| crystal | symmetry | case | method | remark | result |
|---|---|---|---|---|---|
| interstitial H near the interface of pseudomorphic Al0.25Ga0.75N on GaN(0001) | - | 2.5 Å into the Al0.25Ga0.75N from interface 1, the Ga face, (0001), of GaN against Al0.25Ga0.75N, bonded to 1 Ga + 1 N at charge +1, bonded to 1 Al + 2 Ga at charge -1 | HSE | one site in one model | net spin moment of the cell at charge -1 0.00 Bohr magnetons; shortest interatomic distance from the H atom to a bonded neighbour, Al, charge state -1 1.758 angstrom; IAO charge of the H atom, charge state -1 -0.27 e |
| dissociation of adsorbed HCOOH into adsorbed HCOO and H on Rh(111) with 1.9 preadsorbed Cp ligands per nm² | - | 1.57 nm² cell | rev-vdW-DF2 | not checked against measurements; an adsorbed state may be short-lived | reaction energy relative to isolated adsorbed species, without coadsorbate interactions -0.78 eV |
| the reaction Rh(acac)(CO)2* → Rh(CO)2* + acac* on Si-terminated MnP-type RhSi(011) (axes b < a < c) | - | acac: acetylacetonate | harmonic transition-state theory on r²SCAN+rVV10//rev-vdW-DF2 | the same calculation in rev-vdW-DF2 missed its lab check on barriers | log10(kf/s⁻¹) at 200 °C 10.9; log10(kf/s⁻¹) at 300 °C 11.3; log10(kf/s⁻¹) at 400 °C 11.5; log10 of the reverse rate coefficient in s⁻¹ per surface site at 300 °C, for unit coverages of the reacting species 4.2; log10 of the reaction probability per incident gas molecule at 300 °C 0.0 |
| HfO2 | P21/c | baddeleyite structure, axes a < b < c, β = 100°, in tension along [10-1], other stresses relaxed | r²SCAN | - | ε_trans along [010] at ε_axial = +10.4% -3.4 %; ε_trans along [010] at ε_axial = +11.2% -3.7 %; ε_trans along [010] at ε_axial = +12.5% -4.1 % |
| diffusion of the interstitial C along the Σ3 (112)[1-10] symmetric tilt grain boundary in CsCl-type NiAl | - | - | r²SCAN | not checked against measurements | defect formation energy at the boundary minus that of the same defect in bulk NiAl -1.16 eV |
| Cu(100) with one top-layer Cu atom replaced by N | - | N relaxes off the site | r²SCAN+rVV10 on rescaled rev-vdW-DF2 geometries | the same calculation in rev-vdW-DF2 missed its lab check on pure metals | E_subst for N replacing Cu, with μ(N) = E(NH3, gas) − (3/2)E(H2, gas) and μ(Cu) = E(solid Cu) per atom 2.21 eV; seg. energy (ref. like site at depth 5.4 Å, negative favors this site) -1.50 eV |
| SiO2(101) (α-cristobalite, 4.9 F/nm²) | - | etch step (*O)SiF3 + COF2(g) → *OCOF + SiF4(g) (COF2 breaking the last Si-O back bond; once the site has reacted with 2 HF), 1.63 nm² cell | HSE06-D3(BJ)//r²SCAN+rVV10 with a ωB97M-V cluster correction | r2SCAN+rVV10 missed its lab check on barriers | energy barrier from the adsorbed reactants to the transition state 2.19 eV; ETS (relative to separated reactants) 1.82 eV; reverse activation energy relative to the adsorbed products 2.11 eV |
| dissociation of Mo(NH)Cl3* into MoCl3* and NH* on Mo/N-terminated β-Mo2N(001) | - | - | rev-vdW-DF2 | this method missed its lab check; the program warned about an electronic state; a much lower path may exist | forward barrier Ea,fwd, referenced to the adsorbed reactant 1.34 eV |
| amorphous In-Ga oxide (In:Ga = 1:5) | - | O atom (bonded to 1 In and 2 Ga; 3.43 Å from the defect) at interstitial H (charge -1; as a hydroxyl; nearest metals Ga at 2.4 Å, Ga at 2.4 Å, In at 2.5 Å, In at 2.6 Å and Ga at 3.0 Å) | LAK on r²SCAN geometries | such values missed their lab check; a learned potential made the glass; metals trap two of the electrons, and in HSE06 such forms are almost never as stable as charge +1 | ¹⁷O QCC (C_Q) 4.07 MHz |
| gas-phase reaction Ni(EtCp)2 → NiH(EtCp) + cyclo[C(CHCH3)CHCHCHCH] | - | - | transition-state theory on ωB97M-V with Lindemann falloff | this method missed its lab check on main-group rates; the saddle lies below the separated products; a bond opens before this saddle, over an unknown barrier | log10 of the upper-bound first-order rate constant (s⁻¹) at 300 °C under 100 Pa of N2 -8.1 |
| one Cu atom adsorbed on two Ta monolayers grown pseudomorphically on Mo(110) | - | - | transition-state theory on RPBE with r²SCAN+rVV10's prefactor | not checked against measurements; the added element's arrangement is assumed | site-to-site jump frequency per path along the easiest direction at 25 °C 6e+07 s⁻¹; site-to-site jump frequency per path along the easiest direction at 100 °C 4.5e+08 s⁻¹; site-to-site jump frequency per path along the easiest direction at 250 °C 4.4e+09 s⁻¹; site-to-site jump frequency per path along the easiest direction at 400 °C 1.6e+10 s⁻¹ |
| reaction AlH(acac)* → Al(acac)* + H* on Ni(111) | - | acac: acetylacetonate | r²SCAN+rVV10//rev-vdW-DF2 | this method puts whole depositions too far uphill | reaction energy relative to isolated adsorbed species, without coadsorbate interactions -0.12 eV |
| CH3NCH2* → CH2NCH2* + H* on the Si-terminated tetragonal MoSi2(112) surface | - | - | harmonic transition-state theory on rev-vdW-DF2 | this method missed its lab check on barriers | log10(kf/s⁻¹) at 200 °C 6.6; log10(kf/s⁻¹) at 300 °C 7.6; log10(kf/s⁻¹) at 400 °C 8.4; log10 of the reverse rate coefficient in s⁻¹ per surface site at 300 °C, for unit coverages of the reacting species 3.4; log10 of the reaction probability per incident gas molecule at 300 °C 0.0 |
| rock salt AlN with B on 12.5% of the cation sites and Y on 12.5% of the cation sites | - | stress-free, one quasi-random Al36B6Y6N48 cell | GGA-PBEsol | not checked against measurements | lattice parameter a 4.212 angstrom |
| a 6-atom W cluster on bare ZrN(100) | - | lowest form found, unreacted with the surface | GGA-PBEsol | the same calculation in r2SCAN+rVV10 missed its lab check | energy gain per atom on clustering of isolated adatoms (positive if clustering is favorable) 2.16 eV; detachment energy of one atom to an isolated adatom 2.50 eV; formation energy per atom with respect to bulk metal 2.19 eV; cluster binding energy per atom with respect to atoms in vacuum (> 0 if bound) 6.96 eV; fragmentation energy into adsorbed clusters of 4 and 2 atoms 2.87 eV; fragmentation energy into adsorbed clusters of 3 and 3 atoms 4.42 eV |
| wurtzite-type AlN | - | (0001) film at +2% biaxial strain, uniform polarization reversal through the layered hexagonal structure | DFT-LDA | - | switched charge density along c divided by two (Ps) 126.0 μC/cm² |
| HNMe2 adsorbed on Si(100)-(2×1), with one H on each dimer atom | - | coverage 0.85 per nm², intact | ωB97M-V//r²SCAN+rVV10 | not checked against measurements | energy of adsorption, negative when adsorption is favorable -0.37 eV |
| α-ThSi2-type LaSi2 | I41/amd | r2SCAN structure | r²SCAN + SOC + Boltzmann transport with a constant relaxation time | the same calculation in r2SCAN missed its lab check on Hall coefficients for a constant mean free path | normal Hall coefficient at 295 K (low field along a, negative for n-type conduction) -2.54 ×10⁻¹⁰ m³/C; ordinary part of the weak-field Hall coefficient at 295 K for H//c (RH < 0 if electron-like) 0.995 ×10⁻¹⁰ m³/C; direction-averaged initial slope dρ_H/dB of the ordinary Hall resistivity at 295 K (negative if electron-like) -1.36 ×10⁻¹⁰ m³/C |
| Hf(NMe2)4 adsorbed on bare Si0.5Ge0.5(100), with buckled dimers (p(2×2)) | - | coverage 0.82 per nm², intact | r²SCAN+rVV10 | this method missed its lab check; one random arrangement of the alloy; a bond of the surface opens | energy of adsorption, negative when adsorption is favorable -4.15 eV |
| gaseous B(CH2Ph)Cl2 | - | name: (benzyl)dichloroborane | ωB97M-V without VV10//ωB97X-D3(BJ) | - | permanent electric dipole moment 1.28 D |
| amorphous InGaZnO4 (cooled at 270 K/ps) | - | O atom (bonded to 2 Ga and 1 Zn at 1.80 to 2.06 Å), defect-free, quenched sample 7 | r²SCAN with semicore states | such values missed their lab check; a learned potential made the glass | ¹⁷O QCC (C_Q) 5.75 MHz |
| amorphous Al2O3 with 7.2 OH per nm² | - | reaction O-H* + MoCl5 → O-MoCl4* + HCl at a full inhibitor layer of acetic acid (bound by AcOH + OH* → C2H3O2* + H2O; 5.4 per nm²), 1.11 nm² cell, gas at 10 Pa | transition-state theory on r²SCAN+rVV10 | not checked against measurements; a higher saddle may lie on the way; a product has no bond to the surface, and might desorb; a surface atom is drawn up, over an unknown barrier; an unconfirmed saddle; one patch of a glass that a learned potential made; other bonds change too; the reference layer relaxed to a lower form; the slab has a lower form; with estimated vibrations | base-10 logarithm of the per-site net rate in s⁻¹ at 250 °C, assuming no competing reactions -18.6; base-10 logarithm of the per-site net rate in s⁻¹ at 400 °C, assuming no competing reactions -15.0; base-10 logarithm of the per-site net rate in s⁻¹ at 550 °C, assuming no competing reactions -12.7 |
| perovskite CaTiO3 with 1 Sc for Ti and 1 Ta for Ti in 8 formula units | - | lowest arrangement found, stress-free, space group P1, pseudocubic axes a ≤ b ≤ c, single domain at 0 K and fixed strain | r²SCAN+rVV10 with PBEsol's Born charges and ε∞ | this method missed its lab check; the cell is polar, so this may be a frozen ferroelectric's response; r2SCAN+rVV10 overestimates undoped CaTiO3's permittivity | mean static relative permittivity 129; static εr (E ∥ a) 138; zero-frequency dielectric constant for E ∥ b 139; static permittivity parallel to the c axis 109 |
| clean (100) surface of TiN | - | O atom (in CHO2; bonded to C, and to Ti of the surface; one of 2 alike) of reacted HCOOH (split into CHO2 (on Ti) and H (on N)), coverage 0.86 per nm² | RPBE ΔSCF on r²SCAN+rVV10 geometries | not checked against measurements; other products may be lower | O 1s binding energy plus the adsorbate-free surface's work function minus the 1s binding energy of O bonded to C in gaseous HCOOH -4.10 eV |